{"compound": "SrBF4I", "space_group": "No. 216", "method": "LAK", "E_form [eV/atom]": -2.99}
{"compound": "Pb3ZrNb2O9", "space_group": "Pm", "method": "DFT (PBE)", "D(E) averaged from about 0.4 eV below to about 0.4 eV above EF [states/eV per atom]": 0.301}